DFT results

Compound & Space group & System & Functional & Remark & Result \\
\hline
silver bismuth molybdenum oxide (AgBiMo₂O₈) & I-4, #82 & - & r2SCAN meta-GGA & - & root-mean-square displacement of Ag along one axis at 0 K 0.045 Å; root-mean-square displacement of Bi along one axis at 0 K 0.036 Å; root-mean-square displacement of Mo along one axis at 0 K 0.037 Å; root-mean-square displacement of O along one axis at 0 K 0.064 Å \\
Cu₂ZnSnSe₂S₂ & Fmm2, #42 & - & r2SCAN meta-GGA & - & RMS atomic displacement (Cu, a axis, 298 K) 0.134 Å; rms vibrational amplitude of Cu in the b direction at 298 K 0.122 Å; √⟨u_c²⟩ of Cu at 298 K 0.132 Å; RMS atomic displacement (Zn, a axis, 298 K) 0.111 Å; rms vibrational amplitude of Zn in the b direction at 298 K 0.112 Å; √⟨u_c²⟩ of Zn at 298 K 0.112 Å \\
LaMn2GeN & Cmcm & - & r2SCAN + spin-orbit coupling & - & MCA constant 0.0026 MJ/m³; MCA energy 0.0007 meV per magnetic atom \\
AlO₁.₀₉N₀.₂₇/ML tungsten diselenide & - & - & r2SCAN with hybrid band edges & a learned potential made the glass; this method failed its lab check & barrier height for electrons going from WSe2 to AlO1.09N0.27 1.247 eV \\
Hf2ON2 & I4/mmm & Fe on Hf's site, in the growth that favours it most & r2SCAN with HSE06 band edges & - & defect formation energy at mid-gap 3.20 eV \\
non-crystalline Te-Sb-Ge (34 at.% Sb and 28 at.% Ge, balance Te) & - & - & r2SCAN with HSE06's shift & a learned potential made the glass; this method failed a lab check: Tauc gap, between like materials & calculated optical gap E_opt from Tauc extrapolation 0.347 eV \\
film of orthorhombic Pd₃S(001) on t-HfO₂(100) & - & - & r2SCAN+rVV10 & this method failed a lab check: work of separation & ideal work of separation 1.24 J/m2 \\
CaZrIr2 & P4/mmm & - & r2SCAN meta-GGA & - & Ir-site Vzz 7.47 ×10²¹ V/m²; EFG asymmetry parameter η at the Ir site 0.00; unsigned quadrupole coupling constant (QCC) of Ir 147 MHz; frequency of the uppermost Ir NQR line 73.7 MHz \\
cubic TiS2 & Fd-3m & holes & HSE06 + spin-orbit coupling & - & Seebeck coefficient at 900 K and a carrier concentration of 1e+18 cm⁻³ -19 μV/K; Seebeck coefficient at 900 K and a carrier concentration of 1e+19 cm⁻³ 51 μV/K; Seebeck coefficient at 900 K and a carrier concentration of 1e+20 cm⁻³ 230 μV/K; Seebeck coefficient at 900 K and a carrier concentration of 1e+21 cm⁻³ 119 μV/K \\
ordered Cs₃AuI₁.₅Br₀.₅ & C2/m, #12 & - & r2SCAN+rVV10 & - & Au-site Vzz -1.26 ×10²¹ V/m²; EFG asymmetry parameter η at the Au site 0.00; unsigned quadrupole coupling constant (QCC) of Au 16.6 MHz; frequency of the uppermost Au NQR line 8.32 MHz \\
intermetallic Ba₄Sr₂Pd & C2/m, #12 & - & r2SCAN meta-GGA & - & unsigned quadrupole coupling constant (QCC) of Pd 53.5 MHz; frequency of the uppermost Pd NQR line 15.0 MHz \\
HoIrSi & Pnma & - & r2SCAN meta-GGA & - & Ir-site Vzz -14.5 ×10²¹ V/m²; EFG asymmetry parameter η at the Ir site 0.94; unsigned quadrupole coupling constant (QCC) of Ir 287 MHz; frequency of the uppermost Ir NQR line 163 MHz \\
bismuth(01-12)/ML hafnium disulfide & - & - & r2SCAN+rVV10 & - & interfacial spacing 3.246 Å; ΔE_vac on adding the sheet 1.036 eV \\
intermetallic NiPt₈Cu₂ & C2/m, #12 & - & r2SCAN + spin-orbit coupling & - & nickel orbital moment m_orb for the [0.01 0 1] spin direction 0.023 Bohr magnetons; copper orbital moment m_orb for the [0.01 0 1] spin direction -0.002 Bohr magnetons; orbital magnetic moment of nickel with spins along the b axis 0.013 Bohr magnetons; orbital magnetic moment of copper with spins along the b axis -0.003 Bohr magnetons \\
ordered Ga₀.₅Al₀.₅PO₄ & C2, #5 & evaluated at temperature T = 300 K & r2SCAN meta-GGA & - & a-axis κph within one 100 nm crystallite 3.4 W/mK; κL along b in a single 100 nm grain 3.5 W/mK; κL along c in a single 100 nm grain 4.9 W/mK \\
intermetallic V₂Pd₂Pt & Cmmm, #65 & - & r2SCAN + spin-orbit coupling & - & MCA constant 0.074 MJ/m³; MCA energy 0.017 meV per magnetic atom \\
Ge3As2Se6 & R-3m & - & HSE06 + spin-orbit coupling & - & undoped a-axis Seebeck coefficient at 300 K 22 μV/K; thermoelectric power of the undoped crystal parallel to the c axis at 300 K -103 μV/K; thermoelectric power of the undoped crystal parallel to the c axis at 600 K 173 μV/K; thermoelectric power of the undoped crystal parallel to the c axis at 900 K 214 μV/K \\
sodium indium chloride (Na₃InCl₆) & P-31c, #163 & holes & HSE06 + spin-orbit coupling & The holes are so heavy that they may hop rather than move in bands, which the calculation assumes & Seebeck coefficient at 600 K and a carrier concentration of 1e+18 cm⁻³ 872 μV/K; Seebeck coefficient at 600 K and a carrier concentration of 1e+19 cm⁻³ 674 μV/K; Seebeck coefficient at 600 K and a carrier concentration of 1e+20 cm⁻³ 476 μV/K; Seebeck coefficient at 600 K and a carrier concentration of 1e+21 cm⁻³ 278 μV/K \\
lutetium tantalate (LuTaO₄) & I4₁/a, #88 & O self-interstitial (Oᵢ), at the allowed chemical potentials that minimize its formation energy & r2SCAN with HSE06 band edges & further charges may be stable & E_form at the VBM (q = +2) 1.10 eV \\
Hg₂Ta₂O₇ pyrochlore & - & - & r2SCAN meta-GGA & - & unsigned quadrupole coupling constant (QCC) of Ta 135 MHz; frequency of the uppermost Ta NQR line 28.8 MHz \\
orthorhombic Gd₃NbO₇(010)/orthorhombic zinc monoarsenide (100) stack & - & - & r2SCAN+rVV10 with HSE06 band edges & 4f levels left out & barrier height for holes going from Gd₃NbO₇ to ZnAs -2.48 eV; barrier height for electrons going from ZnAs to Gd₃NbO₇ 0.87 eV \\
yttrium cobalt phosphide (YCoP) & P-6m2, #187 & - & r2SCAN + spin-orbit coupling & - & orbital moment μL of Co for spins parallel to the c axis 0.059 Bohr magnetons \\
film of cubic magnesium aluminate (100) on t-ZrO₂(001) & - & - & r2SCAN+rVV10 & - & ideal work of separation 2.15 J/m2; interfacial dipole energy -0.84 eV \\
MgZn4S5 & P3m1 & holes & r2SCAN + spin-orbit coupling & - & Seebeck coefficient at 900 K and a carrier concentration of 1e+18 cm⁻³ 702 μV/K; Seebeck coefficient at 900 K and a carrier concentration of 1e+19 cm⁻³ 505 μV/K; Seebeck coefficient at 900 K and a carrier concentration of 1e+20 cm⁻³ 311 μV/K; Seebeck coefficient at 900 K and a carrier concentration of 1e+21 cm⁻³ 145 μV/K \\